When one He atom in amorphous As2Se3 (at one cell's bottleneck, centred 2.08 Å from the nearest atom of the undisturbed glass, closest contact He to Se 2.61 Å) is calculated with r2SCAN on r2SCAN+rVV10 geometries (remark: not checked against measurements; a learned potential made the glass; a lower path may be missing), the gas permeation barrier, taken as the maximum insertion energy along the easiest path through the glass with respect to the free gas is 0.56 eV and the diffusion barrier (highest point on the lowest-barrier path through the glass, relative to the lowest-energy site) is 0.49 eV.